Computed values

## YScInN3 (Pmmn), (010) surface, 7.1 Å film
DFT (LDA) results
E_vac − E_VBM: 4.22 eV